Computed values

Formula, Symmetry, Case, Theory, Remark, Result
"substitutional C_O in the a-SiO2-based stack between Mo(110) electrodes, O excess 1.8 nm⁻²", -, "interface 1, 1.4 Å from the electrode's outermost plane, site bonded to 2 Mo and 1 Si, 8.9×10¹³ /cm²", HSE06 hybrid DFT, one site in one model, change in the electrode's Bader electron count caused by the defect -0.38; Q_Bader(C) -1.83 e
interstitial O in a stack of amorphous HfO2 between Ru(0001) electrodes, -, "3.5 Å inside the electrode from interface 1, 10.5×10¹³ per cm²", LAK, one site in one model; only its sign was checked against measurements, electron Schottky barrier shift (positive if the effective work function rises) 0.04 eV
Br⁻ + Ba channel in DEA to gaseous BaBr, -, -, ωB97M-V//ωB97X-D3(BJ), not checked against measurements, thermochemical onset at 0 K 0.63 eV
diamond cubic Si, Fd-3m, "Zn on Si's site next to interstitial Fe, charge 0, spin 2, about Cs symmetry, nucleus: Si with 3 Si at 2.34 to 2.35 Å, 1 Zn at 2.43 Å and 1 Fe at 2.74 Å, 2.74 Å from the atom with the most spin", PBEsol on HSE06 geometries, the isotropic part lacks core polarization, isotropic hyperfine constant a(²⁹Si) -14.4 MHz; anisotropic HF interaction constant b for ²⁹Si (defined by A∥ = a + 2b) -1.97 MHz
the reaction Ir(CH2CHCH2)3* → Ir(CH2CHCH2)2* + CH2CHCH2* on Si-terminated IrSi(011) (axes b < a < c), -, -, rev-vdW-DF2, "this method missed its lab check; the barrier may be far too high, as the path may not begin at the reactant's lowest pose; DFT didn't follow the whole path", barrier height from the adsorbed reactant to the transition state 0.79 eV; energy of the activated complex relative to the reactant in the gas phase -1.50 eV
gas-phase ion-pair formation e⁻ + Te(tBu)F → TeF⁻ + tBu⁺ + e⁻, -, -, ωB97M-V//ωB97X-D3(BJ), not checked against measurements, thermochemical onset at 0 K 6.59 eV
BHOC(CH3)(CHC(CH3)(O))* → BH* + acac* on Ru(10-15), -, acac: acetylacetonate, harmonic transition-state theory on r2SCAN+rVV10//rev-vdW-DF2, the same calculation in rev-vdW-DF2 missed its lab check on barriers, "log10 of the forward rate coefficient in s⁻¹ at 200 °C 7.6; log10 of the forward rate coefficient in s⁻¹ at 300 °C 8.6; log10 of the forward rate coefficient in s⁻¹ at 400 °C 9.3; log10(k_rev/s⁻¹) at 300 °C, per site at unit coverages 5.6"
amorphous HfO2 with 6.7 F/nm², -, "ligand transfer F* + Zn(CH3)2 → CH3* + ZnF(CH3), which hands CH3 to a top Hf atom (originally bonded to 5 F and 1 O), simulation cell with a 1.19 nm² cross-section parallel to the surface", r2SCAN+rVV10, "one patch of a glass that a learned potential made; the surface is metastable, as it has a lower form", qTS(Hf) of the reacting atom (Bader) 2.74 e; qTS(F) of the reacting atom (Bader) -0.76 e; qTS(Zn) of the reacting atom (Bader) 1.07 e; qTS(C) of the reacting atom (Bader) -0.53 e